First-principles data

We ran r²SCAN on a (101)-oriented surface of orthorhombic SrGaH5 (space group #62) (a half layer of H termination above 2 H, GaH, a half layer of H and Ga, from the bulk band edges) and found that its ionization energy is 6.0 eV. When Fe replacing Zn in 6H-ZnS (site 2b at 1/3 2/3 0.83, in the growth that favours it most) is calculated with r2SCAN with HSE06 band edges (remark: further charges may be stable), the formation energy with Fermi level at valence band top (charge +1) is -0.85 eV, the formation energy with Fermi level at valence band top (charge 0) is 0.26 eV and the formation energy with Fermi level at valence band top (charge -1) is 3.11 eV. We ran r²SCAN on a (103)-oriented surface of tetragonal DyNi2P2 (space group #139) (Ni termination above P) and found that its work function is 4.0 eV. When a (001)-oriented surface of orthorhombic LaOs2B2 (space group #70) (Os termination above LaB2) is calculated with r²SCAN, the work function is 3.6 eV. When Zn replacing In adjacent to Se replacing P in zincblende InP is calculated with r²SCAN, the lowest energy found relative to the nearest pair (charge 0, 4.9 Å apart) is 0.19 eV. We ran HSE06 on a (010)-oriented surface of orthorhombic Sr2SnS5 (space group #18) (S termination above SrS, from the bulk band edges) and found that its ionization energy is 6.0 eV. When a (110)-oriented surface of fcc Ag (a half layer of Ag termination above Ag) is calculated with r²SCAN, the outer atoms move out from slab middle (Ag) is -0.17 Å. We ran r²SCAN on the (010) surface of Mg5Al7O16 (space group P2/m) (ending in Mg2Al2O4 over 2 O and, on the other side, ending in 2 O over 2 Al) and found that its mean surface energy is 1.90 J/m² and its mean tensile surface stress averaged over directions is -1.0 N/m. When a (101)-oriented surface of monoclinic Ba2Gd(BO3)2Cl (space group #11) (Cl termination above 2 O, from the bulk band edges) is calculated with HSE06, the ionization energy is 6.9 eV. When interstitial H in Mg2V2O7 (space group P-1) is calculated with DD-RSH-CAM, the transition level above valence band (+1/0) is 2.66 eV, the transition level below conduction band (+1/0) is 3.88 eV, the transition level above valence band (0/-1) is 3.33 eV and the transition level below conduction band (0/-1) is 3.21 eV. When the (001) surface of Cu4In3AlSe8 (space group P1) (ending in Cu over Se and, on the other side, ending in Se over In and Se) is calculated with r²SCAN, the mean surface energy is 0.44 J/m² and the mean tensile surface stress averaged over directions is 0.0 N/m. We ran HSE06 on a random solid solution of MgS0.244Se0.756 (space group #216) and found that its calculated band gap with spin-orbit coupling is 3.68 eV and its calculated gap bowing is 0.61 eV. We ran r2SCAN+rVV10 with HSE06 band edges on a H-site vacancy in monoclinic C12H18Al2Cl6S2 (space group #15) (site 8f at 0.05 0.51 0.22, in equilibrium with the phases into which the crystal would decompose) and found that its formation energy with Fermi level at valence band top (charge +1) is 2.22 eV, its formation energy with Fermi level at valence band top (charge 0) is 2.32 eV and its formation energy with Fermi level at valence band top (charge -1) is 6.68 eV. We ran r²SCAN on a Si-site vacancy adjacent to C replacing Si in zincblende Si0.5Ge0.5 (an ordered alloy) (remark: C_Si–v_Si(-2) can rearrange into a lower defect; C_Si–v_Si can rearrange into a lower defect) and found that its transition level above valence band (-1/-2) is 0.53 eV. We ran PBE0 on an O-site vacancy adjacent to Ca replacing Hf in baddeleyite-type HfO2 (remark: at or just beyond a band edge in HSE06) and found that its transition level above valence band (-2/-3) is 6.13 eV and its transition level below conduction band (-2/-3) is 0.31 eV. We ran r2SCAN with HSE06 band edges on In replacing Ge in cubic ordered Ge0.125Si0.875 (space group #215) and found that its transition level above valence band (0/-1) is 0.05 eV and its transition level below conduction band (0/-1) is 0.92 eV.